Compound  Space group  Method  Reflectance (450 nm) [%]  Reflectance (550 nm) [%]  Reflectance (633 nm) [%]  Reflectance (650 nm) [%]
Sc<sub>2</sub>HfRu<sub>3</sub>  P-3m1  r2SCAN meta-GGA  41  46  42  40
Ca<sub>3</sub>Ge<sub>2</sub>Si<sub>2</sub>  Immm  r2SCAN meta-GGA  36  29  28  28
Ti<sub>4</sub>PdZn  P4/mmm  r2SCAN meta-GGA  54  61  59  59
Nb<sub>6</sub>PtSb  Pm-3  r2SCAN meta-GGA  61  63  66  66